crystal	space group	theory	calculated bandgap energy [eV]
TiBrF₃	Cmc2₁, no. 36	rev-vdW-DF2	1.91
RhAgF₄	P2/m, no. 10	HSE06	2.83
MoSnO₄	P2₁3, no. 198	HSE06	3.83
YNi4B4	P42/n	r²SCAN	0.00